1. N2 O3 Zr3 [No. 36]: MACE-MPA-0 (machine-learned potential) energy of formation -2.63 eV/atom
2. Hg5 S2 Se2 Te1 [No. 21]: PET-OMat-S (machine-learned potential) energy of formation -0.15 eV/atom
3. C4 Ti5 W3 [No. 160]: vdW-DF-cx (remark: doubtful: it includes the strain energy of another functional's geometry) energy of formation -0.47 eV/atom
4. Ge1 Ir3 Si2 Ti3 [No. 189]: r2SCAN+rVV10 energy of formation -0.95 eV/atom